Relaxed structures from a DFT study of the etch step (*Ge)2GeBr2 + F(g) → (*Ge)GeBr2F + *Ge• (F• breaking the Ge-Ge back bond; once the site has reacted with 1 Br2) on Ge(111), with one Br on each top Ge atom

They can include metastable forms and reference structures, such as a clean host or a free molecule. Learned potentials proposed many of the starting structures, and made any amorphous part.

A slab (Br11FGe54H9, net moment 1 μB), relaxed in r2SCAN+rVV10 with the first 27 atoms held:
75
Lattice="11.9997 0 0 -5.9999 10.3921 0 0 0 27.5" pbc="T T F"
H 0 0 6
H 4 0 6
H 8 0 6
H -2 3.464 6
H 2 3.464 6
H 6 3.464 6
H -4 6.928 6
H 0 6.928 6
H 4 6.928 6
Ge 0 0 7.541
Ge 4 0 7.541
Ge 8 0 7.541
Ge -2 3.464 7.541
Ge 2 3.464 7.541
Ge 6 3.464 7.541
Ge -4 6.928 7.541
Ge 0 6.928 7.541
Ge 4 6.928 7.541
Ge 0 2.309 8.358
Ge 4 2.309 8.358
Ge 8 2.309 8.358
Ge -2 5.773 8.358
Ge 2 5.773 8.358
Ge 6 5.773 8.358
Ge -4 9.237 8.358
Ge 0 9.237 8.358
Ge 4 9.237 8.358
Ge 0.002 2.299 10.796
Ge 3.999 2.3 10.787
Ge 8.019 2.316 10.805
Ge -2.013 5.775 10.798
Ge 1.98 5.754 10.786
Ge 6.02 5.937 10.804
Ge -4.108 9.183 10.799
Ge -0.02 9.22 10.789
Ge 4.148 9.171 10.807
Ge 4.05 4.65 11.493
Ge 2.046 8.094 11.485
Ge 2.004 1.119 11.584
Ge 6.011 1.143 11.574
Ge 10.013 1.105 11.583
Ge -0.019 4.605 11.614
Ge 7.959 4.648 11.591
Ge -2.049 8.092 11.596
Ge 6.037 8.103 12.061
Ge 3.921 4.389 13.899
Ge 1.745 8.12 13.886
Ge 1.979 1.087 14.038
Ge 5.982 1.13 14.016
Ge 10.012 1.11 14.034
Ge 7.952 4.677 14.048
Ge -0.069 4.578 14.07
Ge -2.099 8.084 14.058
Ge 6.003 3.447 14.817
Ge 9.919 3.428 14.839
Ge 2.007 10.374 14.819
Ge 1.922 3.405 14.856
Br 3.698 6.766 14.866
Ge -0.11 6.884 14.853
Ge -2.003 10.38 14.852
Ge 0.003 0.07 15.061
Ge 8.007 6.912 15.108
Ge 6.033 8.154 15.868
Br 6.1 3.341 17.109
Br 9.936 3.387 17.145
Br 2.332 3.791 17.097
Br 0.32 6.987 17.116
Br 2.156 10.282 17.107
Br 0.297 0.888 17.24
Br -1.978 10.339 17.16
Br -3.289 6.61 17.324
Ge 5.81 8.186 18.397
F 4.446 9.187 18.786
Br 4.987 6.133 19.041
Br -4.603 8.859 19.922

A slab (Br11FGe54H9), relaxed in r2SCAN+rVV10 with the first 27 atoms held:
75
Lattice="11.9997 0 0 -5.9999 10.3921 0 0 0 27.5" pbc="T T F"
H 0 0 6
H 4 0 6
H 8 0 6
H -2 3.464 6
H 2 3.464 6
H 6 3.464 6
H -4 6.928 6
H 0 6.928 6
H 4 6.928 6
Ge 0 0 7.541
Ge 4 0 7.541
Ge 8 0 7.541
Ge -2 3.464 7.541
Ge 2 3.464 7.541
Ge 6 3.464 7.541
Ge -4 6.928 7.541
Ge 0 6.928 7.541
Ge 4 6.928 7.541
Ge 0 2.309 8.358
Ge 4 2.309 8.358
Ge 8 2.309 8.358
Ge -2 5.773 8.358
Ge 2 5.773 8.358
Ge 6 5.773 8.358
Ge -4 9.237 8.358
Ge 0 9.237 8.358
Ge 4 9.237 8.358
Ge -0.005 2.312 10.799
Ge 4.016 2.301 10.785
Ge 8 2.302 10.796
Ge -1.993 5.773 10.798
Ge 6.003 5.766 10.795
Ge 1.983 5.925 10.807
Ge -3.976 9.217 10.786
Ge 0.116 9.172 10.798
Ge 3.866 9.176 10.809
Ge 3.949 4.638 11.526
Ge 5.965 8.107 11.519
Ge 2.01 1.141 11.564
Ge 6.007 1.111 11.58
Ge 9.999 1.113 11.576
Ge 0.039 4.642 11.578
Ge 8.007 4.613 11.604
Ge -1.945 8.09 11.594
Ge 1.977 8.098 12.052
Ge 4.013 4.388 13.94
Ge 6.228 8.19 13.928
Ge 2.051 1.119 13.998
Ge 6.034 1.093 14.033
Ge 10.024 1.147 14.024
Ge 0.041 4.637 14.03
Ge 8.032 4.605 14.055
Ge -1.9 8.078 14.057
Ge 0.031 0.029 14.823
Ge 1.986 3.413 14.819
Ge 6.046 3.421 14.841
Ge -1.957 3.461 14.836
Ge -3.92 6.912 14.849
Ge -1.969 10.374 14.857
Ge 8.043 0.083 15.013
Br 4.161 6.869 14.972
Ge 0.009 6.873 15.054
Ge 2.002 8.139 15.78
Br 1.895 3.32 17.11
Br 10.015 3.423 17.142
Br 5.749 3.713 17.112
Br 7.737 6.974 17.129
Br 5.981 10.373 17.111
Br 7.763 0.762 17.245
Br -1.985 10.339 17.166
Br -0.602 6.622 17.307
Ge 2.401 8.071 18.313
F 3.763 9.088 18.648
Br 3.267 6.031 18.921
Br 0.865 8.713 19.899

A slab (Br11FGe54H9), relaxed in r2SCAN+rVV10 with the first 27 atoms held:
75
Lattice="11.9997 0 0 -5.9999 10.3921 0 0 0 27.5" pbc="T T F"
H 0 0 6
H 4 0 6
H 8 0 6
H -2 3.464 6
H 2 3.464 6
H 6 3.464 6
H -4 6.928 6
H 0 6.928 6
H 4 6.928 6
Ge 0 0 7.541
Ge 4 0 7.541
Ge 8 0 7.541
Ge -2 3.464 7.541
Ge 2 3.464 7.541
Ge 6 3.464 7.541
Ge -4 6.928 7.541
Ge 0 6.928 7.541
Ge 4 6.928 7.541
Ge 0 2.309 8.358
Ge 4 2.309 8.358
Ge 8 2.309 8.358
Ge -2 5.773 8.358
Ge 2 5.773 8.358
Ge 6 5.773 8.358
Ge -4 9.237 8.358
Ge 0 9.237 8.358
Ge 4 9.237 8.358
Ge -0.003 2.313 10.799
Ge 4.016 2.301 10.786
Ge 8.001 2.303 10.797
Ge -1.993 5.774 10.798
Ge 6.004 5.767 10.795
Ge 1.982 5.928 10.806
Ge -3.976 9.217 10.788
Ge 0.115 9.173 10.799
Ge 3.864 9.178 10.809
Ge 3.949 4.641 11.524
Ge 5.962 8.108 11.521
Ge 2.011 1.141 11.564
Ge 6.008 1.112 11.58
Ge 10.001 1.114 11.575
Ge 0.04 4.643 11.577
Ge 8.008 4.614 11.605
Ge -1.945 8.09 11.596
Ge 1.977 8.1 12.052
Ge 4.016 4.389 13.939
Ge 6.224 8.188 13.931
Ge 2.053 1.117 13.998
Ge 6.035 1.092 14.034
Ge 10.025 1.144 14.024
Ge 0.04 4.634 14.029
Ge 8.033 4.605 14.056
Ge -1.9 8.077 14.057
Ge 0.031 0.028 14.828
Ge 1.987 3.412 14.816
Ge 6.048 3.42 14.843
Ge -1.958 3.458 14.837
Ge -3.921 6.912 14.851
Ge -1.967 10.372 14.858
Ge 8.045 0.079 15.01
Br 4.155 6.86 14.979
Ge 0.007 6.87 15.056
Ge 1.999 8.135 15.782
Br 1.9 3.326 17.108
Br -1.98 3.43 17.144
Br 5.749 3.718 17.114
Br 7.736 6.977 17.132
Br 5.986 10.38 17.116
Br 7.78 0.766 17.24
Br -1.978 10.342 17.167
Br -0.603 6.629 17.311
Ge 2.391 8.065 18.316
F 3.77 9.063 18.635
Br 3.224 6.022 18.954
Br 0.864 8.744 19.896
